Calculations on ordered Hg0.5Zn0.5S0.75Se0.25 (P3m1) with PBE+D3(BJ) (remark: doubtful: it includes the strain energy of another functional's geometry) yield an enthalpy of formation of -0.49 eV/atom.

Calculations on Ge2SeCTe5 (P3m1) with r2SCAN+rVV10 yield an enthalpy of formation of 0.52 eV/atom.

With vdW-DF, we obtain for MnFePt6 (P4/mmm) (remark: doubtful: it includes the strain energy of another functional's geometry) an enthalpy of formation of -0.23 eV/atom.

With r2SCAN+rVV10, we obtain for KLaZr2O6 (P4/mmm) (remark: doubtful: it includes the strain energy of another functional's geometry) an enthalpy of formation of -3.59 eV/atom.